Computed values

Crystal; Symmetry; Method; Calculated least direct gap [eV]; Density [g/cm³]; Energy above competing phases [meV/atom]; measured
NaBO2; I-42d; DFT-HSE06; 8.36; 3.24; 81; NaBO2 (phase not stated): density 2.46 g/cm³ (298 K, hexagonal crystals)